We ran r2SCAN on Au7Zn2Ga2 (C2/m) and found that its electrons per atom (filled shells, Au 5d) is 9.7, its band centre from the Fermi level (filled shells, Au 5d) is -4.71 eV, its electrons per atom (filled shells, Zn 3d) is 10, its band centre from the Fermi level (filled shells, Zn 3d) is -7.73 eV, its electrons per atom (filled shells, Ga 4s) is 1.4 and its band centre from the Fermi level (filled shells, Ga 4s) is -6.63 eV.

When Ga4Ni5La2 (Fmmm) is calculated with r2SCAN, the shear modulus is 38.6 GPa, the Young's modulus is 103 GPa, the Poisson ratio is 0.34, the density is 7.64 g/cm³, the hydrostatic bulk modulus is 104 GPa and the universal anisotropy index is 0.80.